optB86b-vdW predicts that an isolated sheet of tetragonal oxovanadium(V) phosphate (space group P4/nmm) (2 layers thick) has an ionization potential (IP) of 7.8 eV.

HSE06 predicts that Ru5AuGa6 (space group Immm) (remark: doubtful: it includes the strain energy of another functional's geometry) has a heat of formation of -0.5 eV/atom.

PBEsol predicts that hexagonal InZr2 (space group P6_3/mmc) has a heat of formation of -0.3 eV/atom.

SOGGA predicts that tetragonal Hg4STe3 (space group P-4m2) has a heat of formation of -0.1 eV/atom.

r²SCAN+rVV10 gives Pb_In (next to 1 P and 3 S) in monoclinic In5P3S3 (space group Pm) (1 of 15 replaced) (remark: doubtful: it includes the strain energy of another functional's geometry) a ΔE_sub of 1.6 eV.

r²SCAN gives monoclinic In4MnMgSe7S (space group Cm) a mean density of states in a window of roughly ±0.4 eV centred on E_F of 0.098 states/eV per atom, a spin polarization ratio near the Fermi energy of 89.80 % and a highest spin moment of any atom of 4.350 Bohr magnetons.

HISS predicts that a (010)-oriented monoclinic BiCaO3 surface (space group P2_1/c) (12.0 Å thick film) has an ionization potential (IP) of 6.5 eV.

HSE06 gives Ag2Cu2Al (space group P3m1) a heat of formation of 0.0 eV/atom.